Calculated properties

Crystal; Symmetry; System; Method; Remark; Typical distance from Ca to the nearest Ca [Å]; Typical distance from Ca to the nearest Al [Å]; Typical distance from Al to the nearest Al [Å]
Al4Ca; I4/mmm, #139; randomly distributed substitutional Al on Ca sites, concentration 30% on the calcium sublattice, 6.0 per 100 sites overall; GGA-PBEsol; "the lattice partly rebuilt itself on relaxing; a cell changed shape, which a film might not allow"; 4.04; 3.16; 2.61